Computed values

amorphous Ga-Zn oxide (Ga:Zn = 2:1), O atom (bonded to 3 Ga; 2.39 Å from the defect) at an O vacancy holding one H (charge +1; as H on metal; the missing O was bonded to 2 Ga and 2 Zn; nearest metals Zn at 1.9 Å, Ga at 1.9 Å, Zn at 2.4 Å, Ga at 2.4 Å and Zn at 3.4 Å) | HSE06 on r²SCAN geometries (remark: such values missed their lab check; a learned potential made the glass) | electric quadrupole coupling constant C_Q of the O-17 nucleus 4.68 MHz
amorphous indium zinc oxide with an atomic In:Zn ratio of 2:1, O atom (bonded to 2 In and 2 Zn at 1.92 to 2.50 Å), sample 5, generated by quenching, no defect introduced | DFT (r2SCAN) (remark: such values missed their lab check; a learned potential made the glass) | electric quadrupole coupling constant C_Q of the O-17 nucleus -2.39 MHz | quadrupolar asymmetry parameter ηQ 0.54
glassy InGaZnO4, O atom (bonded to 1 Ga and 2 Zn; 2.70 Å from the defect) at interstitial H (charge +1; as a hydroxyl; nearest metals Ga at 2.6 Å, In at 2.7 Å, In at 2.7 Å, Ga at 3.0 Å and Zn at 3.4 Å) | LAK on r²SCAN geometries (remark: such values missed their lab check; a learned potential made the glass; includes a lasting rearrangement of the glass) | electric quadrupole coupling constant C_Q of the O-17 nucleus 5.86 MHz
amorphous indium gallium oxide with an atomic In:Ga ratio of 2:1, O atom (bonded to 2 In and 1 Ga; 3.29 Å from the defect) at an O vacancy (charge 0; the missing O was bonded to 4 In; nearest metals In at 1.6 Å, In at 2.2 Å, In at 2.2 Å, In at 2.6 Å and In at 3.6 Å) | LAK on r²SCAN geometries (remark: such values missed their lab check; a learned potential made the glass) | electric quadrupole coupling constant C_Q of the O-17 nucleus 4.85 MHz
amorphous In-Ga-Zn-O (In:Ga:Zn = 1:3:6), O atom (bonded to 1 Ga and 3 Zn; 2.83 Å from the defect) at interstitial H (charge +1; as a hydroxyl; nearest metals Zn at 2.2 Å, Zn at 2.4 Å, Ga at 2.4 Å, In at 2.7 Å and Zn at 2.8 Å) | DFT (r2SCAN) (remark: such values missed their lab check; a learned potential made the glass) | electric quadrupole coupling constant C_Q of the O-17 nucleus -2.66 MHz | quadrupolar asymmetry parameter ηQ 0.34
amorphous In-Ga-Zn-O (In:Ga:Zn = 3:2:1), O atom (bonded to 2 In and 2 Ga; 3.61 Å from the defect) at an O vacancy holding one H (charge -1; as H on metal; the missing O was bonded to 1 In, 1 Ga and 1 Zn; nearest metals In at 1.7 Å, Ga at 1.8 Å, Ga at 2.7 Å, Ga at 3.1 Å and In at 3.7 Å) | HSE06 on r²SCAN geometries (remark: such values missed their lab check; a learned potential made the glass; metals trap two of the electrons, and in HSE06 such forms are almost never as stable as charge +1; includes a lasting rearrangement of the glass; the sign means little, as η is near 1) | electric quadrupole coupling constant C_Q of the O-17 nucleus 2.45 MHz
amorphous indium gallium oxide with an atomic In:Ga ratio of 1:2, O atom (bonded to 3 In and 1 Ga; 3.18 Å from the defect) at an O vacancy with one H 4.3 Å away (charge +1; as H on metal; the missing O was bonded to 1 In and 2 Ga; the metals nearest to the vacant site are Ga at 1.9 Å, In at 2.0 Å, Ga at 2.3 Å, In at 2.9 Å and Ga at 3.5 Å) | LAK on r²SCAN geometries (remark: such values missed their lab check; a learned potential made the glass) | electric quadrupole coupling constant C_Q of the O-17 nucleus 2.97 MHz
amorphous In-Ga oxide (In:Ga = 1:1), O atom (bonded to 1 In and 2 Ga at 1.84 to 2.18 Å) (the lower in coupling of 2 such), defect-free, quenched sample 7 | DFT (r2SCAN) (remark: such values missed their lab check; a learned potential made the glass) | electric quadrupole coupling constant C_Q of the O-17 nucleus 4.70 MHz | quadrupolar asymmetry parameter ηQ 0.77